Simulation summary

With HSE, we obtain for a S-for-N substitution next to a Be-for-Al substitution (S_N–Be_Al) in wurtzite AlN an association energy for Fermi energy at the valence band edge (positive = bound) of 0.77 eV, an association energy for Fermi energy at mid-gap (positive = bound) of 1.48 eV, an association energy for Fermi energy at the conduction band edge (positive = bound) of 1.17 eV and an association energy for neutral defects (positive = bound) of 5.76 eV.

Calculations on a neutral Te vacancy (V_Te) in Ge4TeSe3 (space group R3m) (Te-rich chemical potentials) with r2SCAN+rVV10 yield an energy of formation of 1.61 eV.